Crystal	Space group	System	Method	Energy per unit area to pull the two half-crystals rigidly apart by 2.2 Å [J/m2]	Ideal work of separation (rigid, fully separated) [J/m2]
TiN	Fm-3m	cleavage through a sheet of Hf on Ti sites in the (100) plane, 2.79 Hf per nm² or 1 per 4 primitive cells of the plane, neutral cell, cut between atomic planes 2.12 Å apart, with Ti and N outermost on both sides	r2SCAN	3.145	3.454